Simulation summary

the reaction SiCl* → Cl* + Si* on Si-terminated NiSi2(111) / RPBE//rev-vdW-DF2 (remark: the barrier may be too low, as DFT didn't follow the whole path) / barrier height from the adsorbed reactant to the transition state: 0.43 eV